r2SCAN+rVV10 run on otherwise clean Ge(001)-2×1 at ε∥ = −1.5%, reaction PH2* → PH* + H* (decomposition of an adsorbed fragment; the group's H moves to a surface Ge atom that is two bonds from its site, and its P atom bonds to a surface Ge atom that is two bonds from its site) at the two atoms of one dimer (Ge-PH2 and Ge-H), surface supercell of 2.48 nm² (remark: a state with two lone dangling bonds may have a lower, spin-polarized form) finished: d_H-Ge (new bond, final state) = 1.54 Å, d_P-Ge (new bond, final state) = 2.45 Å
r2SCAN+rVV10 run on otherwise adsorbate-free Si0.5Ge0.5(001) 2×1 surface, epitaxially strained to Si (−2.0%), reaction BH* → B* + H* (decomposition of an adsorbed fragment; the group's H moves to a surface Ge atom that is bonded to its site) bridging neighbouring atoms of two dimers in one row (Si and Si), surface supercell of 2.36 nm² (remark: one random arrangement of the alloy; the reference surface relaxed to a lower form; the surface rearranged as it relaxed) finished: d_H-Ge (new bond, final state) = 1.54 Å